DFT results

Formula; Symmetry; Case; Method; Remark; Result
RhSi; #198; Si_Rh-V_Rh pair; PBEsol + transition-state theory with r2SCAN vibrations; "the same calculation in r2SCAN missed its lab check on diffusion in compounds; a lower path may exist"; base-10 logarithm of the defect diffusivity in cm²/s at 300 °C -25.6
bare monoclinic ZrO2(-111); -; "C atom (in C6H18HfN3; bonded to 3 H and N; one of 6 alike) of the adsorbed product of the step Hf(NMe2)4 → Hf(NMe2)3* + NMe2*, coverage 0.75 per nm²"; r2SCAN on r2SCAN+rVV10 geometries; the product may have lower forms; "ground-state q_Bader(C) 0.38 e; C Bader charge (core-hole state, incl. hole charge) -0.74 e; change in adsorbate Bader electron population from the ground state to the core-hole state (overestimates electron transfer) 0.21; range of initial-state C 1s core-level shifts among like atoms (max − min) 0.57 eV"
gaseous YCl3(NH3); -; name: amminetrichloroyttrium; ωB97M-V//ωB97X-D3(BJ); -; "ΔE for cation relaxation from the neutral equilibrium structure -0.97 eV; ΔE_relax (anion, neutral geometry → anion geometry) -0.24 eV"
glassy InGaZnO4; -; "Ga atom (bonded to 6 O; 3.98 Å from the defect) at an O vacancy (charge +2; the missing O was bonded to 3 In and 1 Ga; nearest metals In at 2.1 Å, Ga at 2.3 Å, In at 2.5 Å, In at 3.0 Å and Ga at 3.3 Å)"; r2SCAN meta-GGA; "not checked against measurements; a learned potential made the glass; includes a lasting rearrangement of the glass; without the cell's charged background, about 0.2 eV higher per unit of positive charge; with the core hole its sign may differ"; "initial-state chemical shift of the Ga 1s binding energy from its mean in the defect-free film -0.07 eV; Ga 1s BE shift (initial state only, same atom, defective minus pristine) 0.38 eV"
pristine (111) facet of Cu; -; ordered monolayer of the amine C8H19N (R-NH2 → RNH2*, R = octyl), 5.21 molecules per square nanometre, with 2 in the computational cell; optB88-vdW on rev-vdW-DF2 geometries; "this kind of calculation missed its lab check; such changes were mostly too negative; noisy by about 0.05 eV; not every molecule is bonded to the surface"; work function change upon coating -1.92 eV
beta-Si3N4; P63/m; B on Si's site next to a vacancy of N, charge +2, Cs symmetry; RPBE at r2SCAN's lattice; -; mean B–N distance (defect B to 3 N neighbours) 1.486 angstrom
amorphous Al2O3 surface with an OH density of 7.2 nm⁻²; -; "reaction Hacac → acac* + H* (by O-H scission; Hacac = acetylacetone (enol)), surface cell area 1.11 nm²"; r2SCAN+rVV10; "one patch of a glass that a learned potential made; the slab has a lower form"; "Bader partial charge on the reacting Al atom in the transition-state structure 2.61 e; Bader partial charge on the reacting H atom in the transition-state structure 0.64 e"
SiC; P63mc; stacking fault (3,2) on (0001), 4H polytype, Zhdanov numbers counted towards the Si face, repeated every 53 Å; r2SCAN meta-GGA; not checked against measurements; "theoretical bandgap narrowing 0.195 eV; ΔE_VBM (E_VBM minus that of the perfect crystal) 0.004 eV; conduction band offset relative to the perfect crystal (positive upward) -0.190 eV"
Ba2Mg17; #166; structure optimized with r2SCAN; LAK; -; "(ρ₀λ)_a, constant mean free path 23.7 ×10⁻¹⁶ Ω m²; c-axis ρ₀λ figure of merit in the constant-mean-free-path approximation 19.1 ×10⁻¹⁶ Ω m²; resistivity scaling figure of merit ρλ (constant-λ approximation, from orientation-averaged σ) 21.9 ×10⁻¹⁶ Ω m²"
perovskite BaTiO3 with 2 Ta for Ti and 1 Ba vacancy in 8 formula units; -; lowest arrangement found, stress-free, space group Cm, pseudocubic axes a ≤ b ≤ c, single domain at 0 K and fixed strain; DFT-LDA; "the same calculation in r2SCAN+rVV10 missed its lab check; the cell is polar, so this may be a frozen ferroelectric's response"; "lowest eigenvalue of ε(0) 53.7; intermediate principal component of the diagonalized static dielectric tensor 95.4; largest eigenvalue of the static dielectric tensor 97.9"
surface reaction SiFN(CH3)2(ad) → N(CH3)2(ad) + SiF(ad) on Si-terminated TiSi2(021) (C49 phase, axis order a < c < b); -; -; rev-vdW-DF2; not checked against measurements; reaction energy for separately adsorbed reactants and products -0.41 eV
CH3CH(CH3)NCCH2 adsorbate on CoSi2(111), Si-terminated; -; -; rev-vdW-DF2; -; "d(C_ads–Si_surf), shortest 2.00 angstrom; d(C_ads–Co_surf), shortest 1.91 angstrom; d(N_ads–Si_surf), shortest 1.83 angstrom; longest intra-adsorbate C-C bond length 1.53 angstrom; r_max(C–N), adsorbate-internal bonds 1.48 angstrom"
Ta5Ge3; #140; structure optimized with r2SCAN; DFT (PBEsol); -; "areal ballistic conductance for transport normal to the (001) plane 0.309 ×10¹⁵ S/m²; areal ballistic conductance for transport normal to the (100) plane 0.276 ×10¹⁵ S/m²; areal ballistic conductance for transport normal to the (110) plane 0.287 ×10¹⁵ S/m²; areal ballistic conductance for transport normal to the (101) plane 0.313 ×10¹⁵ S/m²; areal ballistic conductance for transport normal to the (111) plane 0.314 ×10¹⁵ S/m²"
cleavage of the Si–N bond of the silicon nitride cluster model Si(NH2)2F-NHSiH3 by HF in aqueous solution; -; 1 further explicit water, etchant at 1 mol/L, associative path; DLPNO-CCSD(T)/CBS//B3LYP-D4 plus ωB97M-V/SMD solvation; "this method missed its lab check; the change with temperature is unreliable; probably overstates the barrier, as another protonated group would leave first; ωB97M-V's Si-N barriers are far below those from measured etch rates"; log₁₀(k_TST/s⁻¹) per bond (80 °C, [etchant] = 1 M) -0.7
zinc-blende AlP; F-43m; Zr on Al's site; DD-RSH-CAM; this method missed its lab check on levels; "0–0 transition energy for hole capture starting from charge state 0 1.95 eV; reorganization energy for hole capture by the q = 0 defect 0.15 eV; mean phonon energy ħω for hole capture at q = 0 49 meV; lower bound on the HR factor for hole capture at charge 0 3.0; classical barrier height Eb for nonradiative h⁺ capture at q = 0 5.55 eV; PL band maximum ħω_max for radiative capture of a VBM hole in charge state 0 1.80 eV"
reaction Co(iPr-amd)* → Co* + iPr-amd* on Al/Co-terminated CoAl(110); -; iPr-amd: N,N'-diisopropylacetamidinate; optB88-vdW//rev-vdW-DF2; "this method puts whole depositions too far uphill; the program warned about an electronic state"; reaction energy for separately adsorbed reactants and products 0.06 eV
(CH3)3CN on W(110); -; supercell area of 1.78 nm²; optB88-vdW//rev-vdW-DF2; "not checked against measurements; the surface itself rearranges; a forced packing, past saturation"; "mean energy of formation per adspecies at a surface density of 4.5 nm⁻², relative to CH4(g), NH3(g) and H2(g) 1.62 eV; mean energy of formation per adspecies at a surface density of 5.1 nm⁻², relative to CH4(g), NH3(g) and H2(g) 2.25 eV"
gas-phase ion-pair formation e⁻ + AlH(OtBu) → Al(OtBu)⁺ + H⁻ + e⁻; -; -; r2SCAN-D4//ωB97X-D3(BJ); not checked against measurements; thermodynamic threshold energy at 0 K 9.22 eV
ruthenium atom replacing aluminum at the Σ3 [1-10](111) symmetric tilt grain boundary in IrAl of CsCl type; -; replacing Al at the most open boundary site, coverage of one solute atom per 0.62 nm²; r2SCAN meta-GGA; not checked against measurements; E_seg relative to a substitutional site in bulk IrAl (negative if bound) -1.52 eV
Ru(0001) with one fcc-bound H atom per top-layer Ru atom; -; "surface Ru atom (bonded to 3 H and 9 Ru, and to I of the adsorbate; 0.1 Å above the adsorbate-free surface's top heavy atom; one of 3 alike) beside reacted SiI4 (split into I3Si (on Ru) and I (on Ru)), coverage 0.99 × 10¹⁴ cm⁻²"; r2SCAN+rVV10; other products may be lower; "shortest Ru-H bond distance 1.86 angstrom; longest Ru–H bond length 1.87 angstrom; d_min(Ru–Ru) 2.65 angstrom; max. Ru-Ru bond distance 2.75 angstrom; d(Ru–I_ads) 2.76 angstrom"
Mg_Al at the 180° (21-30) domain wall in wurtzite AlN; -; IDB* with kinks 2.5 u.c. apart, migration step = shift of the existing kinks, q = -1, A_wall = 123 Å² per defect; r2SCAN on r2SCAN+rVV10 geometries; "not checked against measurements; uncorrected for its images' field, which can attract the wall"; "barrier to the wall stepping through the defect in the more favorable direction 1.219 eV; energy barrier for the domain wall to step through the defect in the harder direction 1.227 eV; Ea for domain-wall motion past the defect (overall, easy direction) 1.583 eV; overall energy barrier for the domain wall to pass the defect, harder direction 1.616 eV"
breithauptite (NiSb); -; -; PBEsol + Boltzmann transport; the same calculation in r2SCAN missed its lab check; "electrical resistivity due to phonon scattering at 373 K, current along a 10.2 micro-ohm cm; electron-phonon resistivity at 373 K along [001] 13.3 micro-ohm cm; direction-averaged phonon-limited resistivity at 373 K 11.0 micro-ohm cm"
H2O2 + In(OH)2(NHIn(OH)2(H2O))(H2O) → In(OH)2(OOH)(H2O) + In(OH)2(NH2)(H2O) in aqueous solution; -; pure water as a continuum only, non-dissociated solutes at 1 mol/L; PBE0-D3(BJ)/SMD//B3LYP-D4; checked against only a few measurements; G(products) − G(reactants) at 25 °C 12.4 kJ mol⁻¹
otherwise bare NiSi(010) slab (Pnma, with b the smallest lattice parameter) carrying 10.6 I adatoms per nm²; -; reaction HI(g) → I(surface) + 1/2 H2(g), 1.13 nm² supercell; r2SCAN+rVV10; "not checked against measurements; a rebuilt layer, which a real surface needn't reach; the starting surface has a lower form"; average reaction energy from zero to this coverage -1.09 eV
gas-phase reaction SiH3CH3 → SiH2CH3 + H; -; -; CCSD(T)//PBE0-D3(BJ); not checked against measurements; ΔrH(298 K) 387.6 kJ mol⁻¹
parallel bilayer of GaSe-type AlTe on InSe in AbbA BccB stacking; -; stacking sequence read from the bottom up, capital letters denote anions, lattice-matched by strain; DFT-LDA; not checked against measurements; "vertical separation between the closest atomic planes of neighboring layers 3.096 angstrom; dipole potential step (upper vacuum relative to lower vacuum) 149.1 mV; rigid-layer shear mode frequency 14.4 cm^-1; rigid-layer LBM frequency 25.3 cm^-1"
monoclinic Ga2O3; -; C_O, O site with 3 Ga ligands, mean bond length 1.87 Å, net spin moment 0 μB when the charge is +2 and 1 μB when it is +1, metastable geometry at charge +2; HISS + one-dimensional multiphonon theory with HSE06 coupling; "one charge is never the lowest (negative U); a lower electronic state was found; the host also self-traps holes; the repulsion is overstated; such values missed their lab check badly, and real capture can be far faster"; hole trapping cross-section at 300 K, direct multiphonon mechanism, trap charge +1 before capture 1.3e-20 cm²
freestanding (001)-oriented HfO2 thin film 6 cation layers thick, cut from the ferroelectric orthorhombic Pca2_1 phase; -; polar direction c, strained +3% along both in-plane directions, no surface passivation, sides designated by the polarization of the bulk-truncated slab; PBEsol on r2SCAN+rVV10 geometries; not checked against measurements; relative energy of the identically strained bulk counterpart (unstrained monoclinic P21/c bulk taken as zero) 139.6 meV per cation
bond scission of adsorbed CH3CHCH2 that gives CH3CHCH* and H* on iridium (111); -; -; rev-vdW-DF2; not checked against measurements; reaction energy for separately adsorbed reactants and products -0.23 eV
amorphous oxide with a metal composition of In:Ga:Zn = 5:1:3; -; "O atom (bonded to 3 In and 1 Zn; 2.69 Å from the defect) at an O vacancy holding one H (charge +1; as H on metal; the missing O was bonded to 3 In and 1 Zn; nearest metals In at 1.9 Å, In at 2.5 Å, In at 2.5 Å, Zn at 2.6 Å and In at 3.3 Å)"; r2SCAN meta-GGA; "not checked against measurements; a learned potential made the glass; includes a lasting rearrangement of the glass; without the cell's charged background, about 0.2 eV higher per unit of positive charge; with the core hole its sign may differ"; "initial-state chemical shift of the O 1s binding energy from its mean in the defect-free film 0.08 eV; O 1s BE shift (initial state only, same atom, defective minus pristine) -0.04 eV"
LiIr; #187; -; r2SCAN + Boltzmann transport; this method missed its lab check; "electrical resistivity due to phonon scattering at 295 K, current along a 6.39 micro-ohm cm; electron-phonon resistivity at 295 K along [001] 1700 micro-ohm cm; direction-averaged phonon-limited resistivity at 295 K 9.57 micro-ohm cm"
gas-phase dissociation HfCp(OMe)⁻ → Hf(OMe) + Cp⁻; -; -; ωB97M-V//ωB97X-D3(BJ); not checked against measurements; energy of dissociation at 0 K 2.73 eV